Calculated properties

When (Y, Sb) co-doped rutile TiO<sub>2</sub> with 1 Y and 1 Sb on Ti sites in 16 formula units (minimum-energy arrangement among those tried, cell and ions relaxed to zero stress, Cm, a ≤ b along the undistorted rutile axes, single-domain state, fixed cell, 0 K) is calculated with LDA (remark: the same calculation in r2SCAN+rVV10 missed its lab check; the rutile cell can't hold a distortion that may lower it; a very soft mode makes the permittivity uncertain along one axis; functionals disagree on how polar it is; the cell is polar, so this may be a frozen ferroelectric's response; undoped rutile TiO2 comes out much too soft), the minimum eigenvalue of the total (electronic + ionic) dielectric tensor is 175, the second-largest eigenvalue of the total (electronic + ionic) dielectric tensor is 580 and the largest principal static dielectric constant is 800.

We ran HSE06 on the lanthanum–zirconium complex (La<sub>Hf</sub>–Zr<sub>Hf</sub>) in m-HfO<sub>2</sub> (spin-polarized, total moment 3 μB at charge state +2 and 2 μB at charge state +1) (remark: the host also self-traps holes; such energies were too low in their lab check) and found that its Franck-Condon photoionization energy for hole release from charge +2 is 1.49 eV.

When a-In-Sn-Zn-O (In:Sn:Zn = 3:1:2) containing an H_i defect (structure 3, 145 atoms per cell) is calculated with r2SCAN (remark: a learned potential made the glass; not checked against measurements), the mean energy over all O sites relative to the most stable form found, charge +1 is 0.77 eV and the standard deviation of the O-site energies, all sites, +1 charge state is 0.35 eV.

We ran r2SCAN on r2SCAN+rVV10 geometries on a C atom (in C11H20O2; bonded to 3 H and C; one of 6 alike) of reacted 2,2,6,6-tetramethyl-3,5-heptanedione (enol) (inserted into a surface Si-N bond) on amorphous Si3N4 with 4.3 NH2 and 4.3 NH per nm² (coverage 0.43 per nm²) (remark: one small patch, and a learned potential made the glass; the surface is metastable, as it has a lower form; other products may be lower) and found that its ground-state QTAIM charge of C is -0.01 e, its q<sub>Bader</sub>(C) with the core hole (hole charge included) is -1.11 e, its gain in QTAIM electron population of the adsorbate due to the core hole (exaggerates the charge transfer) is 0.13 and its full span of initial-state C 1s XPS shifts within the set of like atoms (highest − lowest) is 0.41 eV.